{"compound": "unpassivated Si(100) with a p(2×2) buckled-dimer reconstruction", "system": "reaction SiH(NMe2)3 → SiH(NMe2)2* + NMe2* (dissociative adsorption), A_cell = 1.18 nm²", "method": "HSE06-D3(BJ)//r2SCAN+rVV10", "remark": "not checked against measurements", "adsorption energy before reaction (negative if bound) [eV]": -2.32, "reaction energy (from the separated reactants to the product, at the best site found) [eV]": -3.36}